Q: What does DFT-PBEsol give for B1 indium nitride?
A: The compression modulus is 179 GPa.
As measured, it has a bulk modulus of 170 GPa (rocksalt).